First-principles data

Task: estimate the r²SCAN with HSE06 band edges + a polaron self-interaction correction result for Mg on In's site in ZnInGaO4 (space group R3m) (remark: may be too deep; a charge may not be stable; the host's gap may be too narrow; the carriers probably lie mostly on the host's atoms; this method missed its lab check).
Answer: transition level above valence band (0/-1) 0.61 eV and transition level below conduction band (0/-1) 2.42 eV

Task: estimate the r²SCAN+rVV10 result for W adatom on free-standing 1H-phase MoS₂ monolayer with three missing S columns about a single ring (at the transition state for passing through).
Answer: distance from the sheet's mid-plane 0.00 Å, Bader charge of W 0.11 e, Hirshfeld moment of W 0.33 μB, net spin moment 0 μB, shortest W-Mo distance 2.31 Å and deformation energy of the sheet 1.65 eV

Task: estimate the rev-vdW-DF2 result for Br substituting for one Co atom at a depth of 2.1 Å in Al/Co-terminated CoAl(110) (Br relaxes off the site) (remark: metastable, as a structure with a displaced host atom lies over 1 eV lower).
Answer: height of Br above the clean surface's top atoms -1.35 Å, displacement of Br from the lattice site 0.89 Å, distance from Br to the nearest Co 2.36 Å, distance from Br to the nearest Al 2.55 Å, Bader charge of Br -0.92 e and largest displacement of a host atom 0.92 Å

Task: estimate the hybrid DFT (HSE06) result for a Si atom (bonded to 3 O at 1.59 to 1.63 Å and 1 N at 1.77 Å; 0.8 Å into the amorphous SiO2 from the interface) in a stack of SiO₂-on-GaN heterostructure with (11̄00) substrate orientation (remark: one small model of the interface).
Answer: intrinsic-atomic-orbital (IAO) charge of Si (ground state) 1.72 e

Task: estimate the r²SCAN+rVV10 result for a Si atom (in SiH; bonded to H, and to 2 Ru of the surface) of reacted SiH3 (split into SiH (on Ru) and 2 × H (on Ru)) on clean (110)-oriented RuAl surface (coverage 1.00 per nm²) (remark: other products may be lower).
Answer: bond length Si-H 1.50 Å, bond length Si-Ru (to the surface) 2.27 Å and height above the adsorbate-free surface's top heavy atom 1.8 Å

Task: estimate the r²SCAN+rVV10 result for the reaction SiMe3(NMe2) → C5H14NSi* + H* (by C-H scission; SiMe3(NMe2) = (dimethylamino)trimethylsilane) on clean Ir(111) (1.02 nm² cell) (remark: not checked against measurements).
Answer: reaction energy (from the separated reactants to the adsorbed products, with the surface annealed) -1.91 eV

Task: estimate the DD-r²SCAN + one-dimensional multiphonon theory with HSE06 coupling result for a Ru substitutional on Ga (RuGa) in gallium arsenide (net spin 0 μB at charge +1 and 1 μB at charge 0) (remark: other routes probably dominate; such values missed their lab check badly, and real capture can be far faster).
Answer: direct multiphonon capture cross-section at 300 K (hole capture at charge 0) 5.2e-20 cm²

Q: What does PBEsol ΔSCF on r²SCAN+rVV10 geometries give for a surface Al atom (bonded to 6 O; 5.5 Å below the adsorbate-free surface's top heavy atom) beside reacted XeF2 (split into Xe (with no bond to the surface) and 2 × F (on Al)) on a-Al₂O₃ with F coverage of 7.2 nm⁻² (coverage 0.90 per nm²) (remark: its lab check passed, but had no case like this; one small patch, and a learned potential made the glass; the surface is metastable, as it has a lower form; its calibration, in a metal, may not carry over; other products may be lower)?
A: The core-level Al 2p3/2 binding energy (from the vacuum level of the adsorbate-free surface, calibrated to one measured line) is 80.58 eV.